1. Mg4SnSiO8 in P3m1, +1.5% uniaxial strain along [0001]: LDA hole effective mass (harmonic mean over directions) 3.625 m0, energy difference ΔE with respect to the unstrained lattice 2.149 meV/atom, axial stress under uniaxial loading (tensile positive) 4.192 GPa
2. BaSc2HfO6 in P4/mmm: PBEsol (remark: doubtful) hole effective mass (harmonic mean over directions) 0.999 m0
3. 2H-aluminum phosphide: rev-vdW-DF2 hole effective mass (harmonic mean over directions) 0.432 m0, G_VRH 46.66 GPa, Hill-averaged Young's modulus 118.0 GPa, stiffness matrix element C11 152.2 GPa, stiffness matrix element C12 56.35 GPa
4. Ga2Al3Sb5 in I-4m2, at 6 GPa: r²SCAN hole effective mass (harmonic mean over directions) 0.200 m0
5. Hf2ZrTiO8 in I-42m: r²SCAN hole effective mass (harmonic mean over directions) 1.645 m0
6. Cu2GaAlO4 in P-3m1, (0001)-plane biaxial strain: +2%: PBEsol (remark: doubtful) hole effective mass (harmonic mean over directions) 3.583 m0
7. Sr2YTaF12 in C222: BLYP (remark: doubtful) hole effective mass (harmonic mean over directions) 5.385 m0
8. Cd3Zn2S3Se2 in R3m, -4.5% axial strain in the [1-100] direction: mBJ hole effective mass (harmonic mean over directions) 0.487 m0
9. ScGe2NbO8 in I-4, +2% axial strain in the [001] direction: PBE (remark: doubtful) hole effective mass (harmonic mean over directions) 1.540 m0
10. double perovskite MgLa2ZrO6, +1.5% uniaxial deformation along [100], cell otherwise fixed: PBEsol (remark: doubtful) hole effective mass (harmonic mean over directions) 1.721 m0
11. B6N5As in Cm: SCAN hole effective mass (harmonic mean over directions) 0.302 m0
12. Cs2PtC2 in P-3m1: SCAN (remark: doubtful) hole effective mass (harmonic mean over directions) 0.353 m0
13. Ca3AsSb in Pmm2, under biaxial strain of +2% in the (001) plane, other dimensions fixed: vdW-DF-cx (remark: doubtful) hole effective mass (harmonic mean over directions) 0.705 m0
14. PNb2VO10 in Pm: PBE (remark: doubtful) hole effective mass (harmonic mean over directions) 4.640 m0
15. GeSiS2Se2 in C2, C2 order with 50% unlike pairs: rSCAN hole effective mass (harmonic mean over directions) 0.560 m0
16. LiAgF4 in P2_1/c: PBE+D3 (remark: doubtful) hole effective mass (harmonic mean over directions) 5.215 m0
17. ScInYN3 in P-3m1, (0001)-plane biaxial strain: +1.5%: LAK hole effective mass (harmonic mean over directions) 0.673 m0
18. cubic perovskite cesium cadmium fluoride, (001)-plane biaxial strain: -0.8%: PBE (remark: doubtful) hole effective mass (harmonic mean over directions) 1.112 m0
19. Zr2S3Se in P3m1: GLLB-SC hole effective mass (harmonic mean over directions) 0.388 m0
20. SrCa2F6 in P-3m1: PBEsol hole effective mass (harmonic mean over directions) 2.254 m0, G_VRH 37.63 GPa, Hill-averaged Young's modulus 97.74 GPa, stiffness matrix element C11 126.4 GPa, stiffness matrix element C12 55.61 GPa
21. GaBP2 in R3m, (0001)-plane biaxial strain: +0.8%: r2SCAN+D3(BJ) hole effective mass (harmonic mean over directions) 0.257 m0
22. InGaS2 in P-6m2, -0.75% axial strain in the [1-100] direction: PBE+D3(BJ) hole effective mass (harmonic mean over directions) 0.359 m0, energy difference ΔE with respect to the unstrained lattice 0.401 meV/atom, axial stress under uniaxial loading (tensile positive) -0.600 GPa
23. Mg3Be3Zn2S8 in C2/m, at 2 gigapascals: PBE hole effective mass (harmonic mean over directions) 0.715 m0
24. fluorite titanium dioxide: PBE hole effective mass (harmonic mean over directions) 0.572 m0; vs measured: TiO2 (anatase, I41/amd): hole mass = 0.8 m_e